DFT results

PBEsol on HSE06 geometries run on rutile TiO2 in No. 136, nearest-neighbor Ga_Ti–V_O pair, charge +2, spin 1/2, about C1 symmetry, nucleus: O with 2 Ti at 1.91 to 2.00 Å and 1 Ga at 1.96 Å, 2.67 Å from the atom with the most spin finished: Fermi contact hyperfine coupling a_iso of ¹⁷O = -1.10 MHz, anisotropic ¹⁷O hyperfine coupling constant b (A∥ = a + 2b) = -5.50 MHz, ¹⁷O quadrupolar coupling constant CQ = -2.80 MHz, atomic spin population (Voronoi partitioning) = 0.033 electrons
PBEsol on HSE06 geometries run on HfZrO4 in No. 7, nearest-neighbor N_O–N_O pair, polar orthorhombic phase, Hf and Zr in alternate (001) planes, charge -1, spin 1/2, on the O site with 2 Hf and 1 Zr at a mean 2.11 Å and the O site with 2 Hf and 2 Zr at a mean 2.19 Å, about C1 symmetry, nucleus: O with 2 Zr at 2.14 to 2.26 Å and 2 Hf at 2.15 to 2.25 Å, 2.79 Å from the atom with the most spin (remark: this charge is never the stable one) finished: Fermi contact hyperfine coupling a_iso of ¹⁷O = -9.14 MHz, anisotropic ¹⁷O hyperfine coupling constant b (A∥ = a + 2b) = -4.55 MHz, ¹⁷O quadrupolar coupling constant CQ = -1.51 MHz, atomic spin population (Voronoi partitioning) = 0.029 electrons
PBEsol on HSE06 geometries run on monoclinic ZrO2 in No. 14, Mn_Zr, charge -2, spin 5/2, about C1 symmetry, nucleus: O with 3 Zr at 2.10 to 2.19 Å and 1 Mn at 2.45 Å, 2.45 Å from the atom with the most spin finished: Fermi contact hyperfine coupling a_iso of ¹⁷O = -5.35 MHz, anisotropic ¹⁷O hyperfine coupling constant b (A∥ = a + 2b) = -1.12 MHz, ¹⁷O quadrupolar coupling constant CQ = 1.12 MHz, atomic spin population (Voronoi partitioning) = 0.037 electrons
r2SCAN on HSE06 geometries run on zircon-type HfSiO4, nearest-neighbor N_O–Si_Hf pair, charge -2, spin 1/2, about C1 symmetry, nucleus: O with 1 Si at 1.60 Å and 1 Hf at 2.11 Å, 2.5 Å from the atom with the most spin (remark: in a test radical the isotropic part was over 25% off the all-electron value) finished: Fermi contact hyperfine coupling a_iso of ¹⁷O = -75.8 MHz, anisotropic ¹⁷O hyperfine coupling constant b (A∥ = a + 2b) = -5.55 MHz
DD-PBE0 on HSE06 geometries run on alpha-quartz SiO2 in P3221, S on O's site next to Sn on Si's site, charge +1, spin 1/2, about C1 symmetry, nucleus: O with 2 Si at 1.61 to 1.62 Å, 2.99 Å from the atom with the most spin finished: Fermi contact hyperfine coupling a_iso of ¹⁷O = -5.69 MHz, anisotropic ¹⁷O hyperfine coupling constant b (A∥ = a + 2b) = -2.11 MHz, ¹⁷O quadrupolar coupling constant CQ = -5.52 MHz, atomic spin population (Voronoi partitioning) = 0.012 electrons
PBEsol on HSE06 geometries run on beta-Ga2O3, Ag_Ga, charge 0, spin 1, on the Ga site with 6 O at a mean 2.00 Å, about Cs symmetry, nucleus: O with 2 Ga at 1.83 to 1.93 Å and 1 Ag at 2.11 Å, 2.11 Å from the atom with the most spin, mean of 2 alike finished: Fermi contact hyperfine coupling a_iso of ¹⁷O = -27.6 MHz, anisotropic ¹⁷O hyperfine coupling constant b (A∥ = a + 2b) = -17.5 MHz, ¹⁷O quadrupolar coupling constant CQ = 5.83 MHz, atomic spin population (Voronoi partitioning) = 0.218 electrons
DD-PBE0 on HSE06 geometries run on B4 ZnO, N_i, charge 0, spin 1/2, about Cs symmetry, nucleus: O with 4 Zn at 1.95 to 1.98 Å, 2.99 Å from the atom with the most spin, mean of 2 alike finished: Fermi contact hyperfine coupling a_iso of ¹⁷O = -5.22 MHz, anisotropic ¹⁷O hyperfine coupling constant b (A∥ = a + 2b) = -1.42 MHz, ¹⁷O quadrupolar coupling constant CQ = 1.16 MHz, atomic spin population (Voronoi partitioning) = 0.007 electrons
r2SCAN on HSE06 geometries run on monoclinic HfO2 in No. 14, nearest-neighbor W_Hf–O_i pair, charge +1, spin 1/2, about C1 symmetry, nucleus: O with 1 O at 2.03 Å and 3 Hf at 2.09 to 2.19 Å, 2.03 Å from the atom with the most spin (remark: this charge is never the stable one; in a test radical the isotropic part was over 25% off the all-electron value) finished: Fermi contact hyperfine coupling a_iso of ¹⁷O = -68.6 MHz, anisotropic ¹⁷O hyperfine coupling constant b (A∥ = a + 2b) = -66.7 MHz
PBEsol on HSE06 geometries run on cubic Y2O3, nearest-neighbor Al_Y–Al_Y pair, charge -1, spin 1/2, on the Y site with 6 O at a mean 2.28 Å and the Y site with 6 O at a mean 2.28 Å, about C1 symmetry, nucleus: O with 4 Y at 2.23 to 2.35 Å, 4.47 Å from the atom with the most spin finished: Fermi contact hyperfine coupling a_iso of ¹⁷O = -13.0 MHz, anisotropic ¹⁷O hyperfine coupling constant b (A∥ = a + 2b) = -2.93 MHz, ¹⁷O quadrupolar coupling constant CQ = -1.05 MHz, atomic spin population (Voronoi partitioning) = 0.058 electrons
r2SCAN on HSE06 geometries run on α-Al2O3, nearest-neighbor C_O–Ga_Al pair, charge -1, spin 1/2, about C1 symmetry, nucleus: O with 4 Al at 1.86 to 1.94 Å, 2.87 Å from the atom with the most spin (remark: in a test radical the isotropic part was over 25% off the all-electron value) finished: Fermi contact hyperfine coupling a_iso of ¹⁷O = -9.72 MHz, anisotropic ¹⁷O hyperfine coupling constant b (A∥ = a + 2b) = -2.72 MHz
DD-PBE0 on HSE06 geometries run on sinoite (Si2N2O), nearest-neighbor B_Si–N_O pair, charge -1, spin 1/2, about C1 symmetry, nucleus: O with 2 Si at 1.61 to 1.63 Å, 5.01 Å from the atom with the most spin finished: Fermi contact hyperfine coupling a_iso of ¹⁷O = -2.74 MHz, anisotropic ¹⁷O hyperfine coupling constant b (A∥ = a + 2b) = -0.37 MHz, ¹⁷O quadrupolar coupling constant CQ = -5.39 MHz, atomic spin population (Voronoi partitioning) = 0.002 electrons
PBEsol on HSE06 geometries run on zircon-type ZrSiO4, nearest-neighbor F_O–P_Si pair, charge +1, spin 1/2, about Cs symmetry, nucleus: O with 1 Si at 1.65 Å and 2 Zr at 2.18 to 2.25 Å, 2.57 Å from the atom with the most spin (remark: this charge is never the stable one) finished: Fermi contact hyperfine coupling a_iso of ¹⁷O = -32.1 MHz, anisotropic ¹⁷O hyperfine coupling constant b (A∥ = a + 2b) = -9.55 MHz, ¹⁷O quadrupolar coupling constant CQ = 2.86 MHz, atomic spin population (Voronoi partitioning) = 0.068 electrons
HSE06 run on InGaZnO4 in No. 10, nearest-neighbor V_O–V_O pair, Ga and Zn ordered in rows, charge +1, spin 1/2, on the O site with 3 In and 1 Zn at a mean 2.12 Å and the O site with 3 In and 1 Zn at a mean 2.12 Å, about C2h symmetry, nucleus: O with 2 Ga at 1.90 to 1.91 Å and 1 Zn at 1.95 Å, 3.21 Å from the atom with the most spin, mean of 2 alike (remark: this charge is never the stable one) finished: Fermi contact hyperfine coupling a_iso of ¹⁷O = -23.6 MHz, anisotropic ¹⁷O hyperfine coupling constant b (A∥ = a + 2b) = -2.96 MHz, ¹⁷O quadrupolar coupling constant CQ = 5.61 MHz, asymmetry parameter of the electric-field-gradient (EFG) tensor = 0.16, atomic spin population (Voronoi partitioning) = 0.024 electrons, s contribution to the site's PAW-sphere spin magnetisation = 0.003 electrons
HSE06 run on rutile GeO2 in P42/mnm, Mn on Ge's site, charge -1, spin 2, about D2h symmetry, nucleus: O with 2 Ge at 1.85 to 1.87 Å and 1 Mn at 1.92 Å, 1.92 Å from the atom with the most spin, mean of 4 alike finished: Fermi contact hyperfine coupling a_iso of ¹⁷O = -1.13 MHz, anisotropic ¹⁷O hyperfine coupling constant b (A∥ = a + 2b) = -1.17 MHz, ¹⁷O quadrupolar coupling constant CQ = 7.21 MHz, asymmetry parameter of the electric-field-gradient (EFG) tensor = 0.52, atomic spin population (Voronoi partitioning) = 0.017 electrons, p-projected spin magnetization within the atom's PAW sphere = -0.004 electrons
PBEsol on HSE06 geometries run on A-La2O3, Mn_La, charge 0, spin 2, about C1 symmetry, nucleus: O with 1 Mn at 1.89 Å and 3 La at 2.41 to 2.53 Å, 1.89 Å from the atom with the most spin, mean of 2 alike finished: Fermi contact hyperfine coupling a_iso of ¹⁷O = -0.12 MHz, anisotropic ¹⁷O hyperfine coupling constant b (A∥ = a + 2b) = 2.31 MHz, ¹⁷O quadrupolar coupling constant CQ = -2.57 MHz, atomic spin population (Voronoi partitioning) = 0.074 electrons
HSE06 run on cassiterite (SnO2), Ca_Sn, charge +1, spin 3/2, about Cs symmetry, nucleus: O with 2 Sn at 2.13 to 2.14 Å and 1 Ca at 2.32 Å, with the most spin, mean of 3 alike (remark: the ground state is unsure) finished: Fermi contact hyperfine coupling a_iso of ¹⁷O = -16.0 MHz, anisotropic ¹⁷O hyperfine coupling constant b (A∥ = a + 2b) = -43.3 MHz, ¹⁷O quadrupolar coupling constant CQ = -14.0 MHz, asymmetry parameter of the electric-field-gradient (EFG) tensor = 0.55, atomic spin population (Voronoi partitioning) = 0.886 electrons, s contribution to the site's PAW-sphere spin magnetisation = 0.013 electrons